Simulation summary

- Ga2Cl6 adsorbed on hydroxylated α-cristobalite SiO2(101) with 4.9 single Si–OH groups per nm², associative (non-dissociative) adsorption at 0.61 nm⁻²: HSE06-D3//r²SCAN+rVV10 (remark: the same calculation in r2SCAN+rVV10 missed its lab check; partly dissociated, with a bond stretched by over 18%) adsorption energy (negative if bound) -1.27 eV